a (111)-oriented Li2MgNi3O8 surface (P4_332) (spin polarisation off) was studied in r2SCAN meta-GGA (remark: may be polar), where its surface energy equals 2.23 J/m2.
Within r²SCAN+U, a (101)-oriented BaNdFeO4 surface (Pnma) is found to have a surface energy of 1.21 J/m2.
Within r2SCAN meta-GGA, a (314)-oriented Ta3NbRe4 surface (I4/mmm) is found to have a work function of 4.10 eV.
Within r2SCAN meta-GGA, a (10-10)-oriented InAlO3 surface (P6_3/mmc) is found to have a surface energy of 1.17 J/m2.